1. LaB6 [Pm-3m], (111) surface, 11.9 Å film: GGA-PBEsol surface energy per unit area 1.80 J/m^2
2. ZnMgF4(100) [Cmmm, No. 65], 13.4 Å thick: SevenNet-l3i5 (machine-learned potential) surface energy per unit area 0.45 J/m^2
3. Ti2CN(010) [Pmmn, No. 59], 8.5 Å thick: GGA-PBEsol surface energy per unit area 1.60 J/m^2
4. tetragonal germanium(IV) oxide(100), 13.3 Å thick: PBE+D3(BJ) (remark: doubtful: it includes the strain energy of another functional's geometry) surface energy per unit area 1.18 J/m^2
5. chalcopyrite-type zinc germanium diphosphide(110), 3.9 Å thick: PET-OMat-S+D3(BJ) (machine-learned potential) surface energy per unit area 0.87 J/m^2
6. AlCu2N2I(100) [I-4m2, No. 119], 7.6 Å thick: PBE+D3(BJ) (remark: doubtful: it includes the strain energy of another functional's geometry) surface energy per unit area 0.70 J/m^2
7. WHfO4(101) [P4/mmm, No. 123], 11.5 Å thick: GGA-PBEsol surface energy per unit area 1.04 J/m^2
8. In4GaAs2Bi3(100) [I-4m2, No. 119], 4.6 Å thick: DFT-LDA (remark: doubtful: it includes the strain energy of another functional's geometry) surface energy per unit area 0.40 J/m^2
9. CuTa(11-20) [P-6m2, No. 187], 9.8 Å thick: GGA-PBE surface energy per unit area 1.94 J/m^2
10. GaAlAs2 [Pmn21], (100) surface, 6.1 Å film: r²SCAN surface energy per unit area 0.84 J/m^2
11. Cu2Sb-type manganese aluminum germanide(100) [P4/nmm, No. 129], 5.8 Å thick: DFT-LDA (remark: doubtful: it includes the strain energy of another functional's geometry) surface energy per unit area 1.79 J/m^2
12. Co2VTiSi2(100) [Pmn2_1, No. 31], 7.2 Å thick: DFT-LDA (remark: doubtful: it includes the strain energy of another functional's geometry) surface energy per unit area 3.26 J/m^2
13. GaAlN2(100) [P-4m2, No. 115], 11.0 Å thick: r²SCAN+D3(BJ) surface energy per unit area 2.52 J/m^2
14. WC-type tungsten mononitride(11-20), 7.1 Å thick: GGA-PBEsol surface energy per unit area 2.15 J/m^2
15. B1 aluminium nitride(110), 17.2 Å thick: MEAM (force field) surface energy per unit area 2.70 J/m^2
16. Fe2Ru(100) [Fmmm, No. 69], 7.2 Å thick: GGA-PBE surface energy per unit area 2.53 J/m^2
17. GaBa3N3(0001) [P6_3/m, No. 176], 14.2 Å thick: PET-MAD-S 1.6 (machine-learned potential) surface energy per unit area 0.48 J/m^2
18. CrNaSe2(11-20) [R-3m, No. 166], 7.4 Å thick: SevenNet-l3i5 (machine-learned potential) surface energy per unit area 0.57 J/m^2
19. SnPd2Ge(100) [Pmn2_1, No. 31], 7.1 Å thick: SevenNet-0 (machine-learned potential) surface energy per unit area 0.76 J/m^2
20. molybdenum (Mo) [Im-3m, No. 229], (110) face, 17.6 Å thick: revPBE (remark: doubtful: it includes the strain energy of another functional's geometry) surface energy per unit area 2.76 J/m^2 [experiment: Mo (bcc, Im-3m): mean surface energy 2.2 J/m²]
21. Zn2C(001) [P4_2/mnm, No. 136], 4.9 Å thick: r²SCAN surface energy per unit area 1.75 J/m^2
22. NiPtV(110) [Pmmm, No. 47], 6.4 Å thick: GGA-PBEsol surface energy per unit area 2.33 J/m^2
23. YPtBi [F-43m], (110) surface, 7.2 Å film: r²SCAN surface energy per unit area 1.12 J/m^2
24. ZnMgO2(11-20) [P3m1, No. 156], 4.9 Å thick: GGA-PBEsol surface energy per unit area 1.28 J/m^2
25. FeB-type zirconium monosilicide(100), 13.9 Å thick: GGA-PBEsol surface energy per unit area 2.60 J/m^2
26. FeSbAs [Pmn21], (100) surface, 6.1 Å film: GGA-PBE (remark: doubtful) surface energy per unit area 1.13 J/m^2
27. ditantalum silicide (Ta2Si) [I4/mcm, No. 140], (101) face, 9.7 Å thick: DFT-LDA surface energy per unit area 2.97 J/m^2
28. ZrTiO4 [Pmma], (100) surface, 7.8 Å film: GGA-PBE (remark: doubtful: it includes the strain energy of another functional's geometry) surface energy per unit area 0.64 J/m^2
29. sodium yttrium sulfide (NaYS2) [R-3m, No. 166], (11-20) face, 4.0 Å thick: BLYP (remark: doubtful: it includes the strain energy of another functional's geometry) surface energy per unit area 0.56 J/m^2
30. Au3Na2(100) [Immm, No. 71], 4.8 Å thick: PBE+D3(BJ) (remark: doubtful: it includes the strain energy of another functional's geometry) surface energy per unit area 0.94 J/m^2
31. HfSiO4 [F-43m], (110) surface, 8.7 Å film: GGA-PBE surface energy per unit area 1.54 J/m^2
32. HfNb2TaC3(11-20) [R3m, No. 160], 4.8 Å thick: GGA-PBE surface energy per unit area 2.98 J/m^2